{"formula": "Mo(CO)6(ads) on clean Al(111)", "case": "molecularly adsorbed at 0.91 per nm²", "xc": "rev-vdW-DF2", "remark": "the same calculation in r2SCAN+rVV10 missed its lab check; at best metastable, as a reacted form is lower in r2SCAN+rVV10", "adsorption energy (negative if bound) [eV]": -0.33}
{"formula": "PH3 on GaN(0001) with Cl:top-Ga = 3:4", "case": "molecularly adsorbed at 0.95 per nm²", "xc": "ωB97M-V//r²SCAN+rVV10", "remark": "not checked against measurements; the slab has an unscreened polarization field; at best metastable, as a reacted form is lower in r2SCAN+rVV10; a bond of the surface opens", "adsorption energy (negative if bound) [eV]": -0.55}